DFT results

compound; system; method; energy of formation [eV]
γ-copper iodide; neutral Cu_I, 32-atom cell, Cu-rich; DFT (PBE); 2.7